Simulation summary

formula & space group & system & method & remark & result \\
\hline
SrCaAuCu & Amm2, #38 & - & DFT-LDA & - & average DOS within approximately ±0.2 eV of the Fermi level 0.545 states/eV per atom; average Fermi velocity 4.851 10⁵ m/s \\
AlCoCuNi & Pmmm & - & r2SCAN meta-GGA & - & average DOS within approximately ±0.2 eV of the Fermi level 0.652 states/eV per atom; average Fermi velocity 2.693 10⁵ m/s; spin polarisation in the vicinity of the Fermi level -56.05 %; G$_{VRH}$ 73.48 GPa; Hill-averaged Young's modulus 192.5 GPa; largest atomic spin magnetic moment 1.226 μ_B \\
Ti$_3$Fe$_2$Zn & P4/mmm, #123 & at 7.5 GPa & HSEsol & - & average DOS within approximately ±0.2 eV of the Fermi level 0.154 states/eV per atom \\
Ge$_3$Sn$_3$C$_2$ & Pmm2, #25 & - & HSE06 hybrid DFT & - & average DOS within approximately ±0.2 eV of the Fermi level 0.166 states/eV per atom \\
RuCu2Al2 & Cm & - & r²SCAN+rVV10+SOC & - & average DOS within approximately ±0.2 eV of the Fermi level 0.292 states/eV per atom \\
CuInSn & R-3m & - & r²SCAN+D3(BJ)-ATM & - & average DOS within approximately ±0.2 eV of the Fermi level 0.347 states/eV per atom \\
Co$_2$AgSi$_2$ & P4/mbm, #127 & - & HSE06 hybrid DFT & - & average DOS within approximately ±0.2 eV of the Fermi level 0.209 states/eV per atom \\
A15 Mo$_3$Al & - & - & r²SCAN+rVV10 & - & average DOS within approximately ±0.2 eV of the Fermi level 0.436 states/eV per atom \\
Sc$_2$ZrN$_3$ & Immm, #71 & - & HSE12s & - & average DOS within approximately ±0.2 eV of the Fermi level 0.163 states/eV per atom \\
Sc$_2$TiS$_4$ & Cmmm, #65 & - & r²SCAN-L & doubtful: a missing or small moment may come from starting with too little spin, or none & average DOS within approximately ±0.2 eV of the Fermi level 0.704 states/eV per atom \\
Ti$_2$CSi MAX phase & - & +1.5% biaxial strain in the (0001) plane & r2SCAN meta-GGA & doubtful & average DOS within approximately ±0.2 eV of the Fermi level 0.380 states/eV per atom \\
Cu$_2$VS$_4$ & P-42m, #111 & +2.4% biaxial strain in the (001) plane & r²SCAN+D3(BJ) & - & average DOS within approximately ±0.2 eV of the Fermi level 0.766 states/eV per atom; elastic strain energy 7.656 meV atom⁻¹; mean in-plane stress σ$_∥$ (positive = tensile) 2.369 GPa \\
BaCuGa$_3$ & I4mm, #107 & - & DFT-LDA & - & average DOS within approximately ±0.2 eV of the Fermi level 0.410 states/eV per atom \\
V$_5$RhSi$_2$ & P-4m2, #115 & - & r²SCAN+SOC & - & average DOS within approximately ±0.2 eV of the Fermi level 0.661 states/eV per atom \\
Pb$_2$GeSi$_5$ & P3m1, #156 & - & DFT-LDA & - & average DOS within approximately ±0.2 eV of the Fermi level 0.171 states/eV per atom \\
GeSnS$_3$Te & P3m1, #156 & - & DFT-LDA & - & average DOS within approximately ±0.2 eV of the Fermi level 0.360 states/eV per atom \\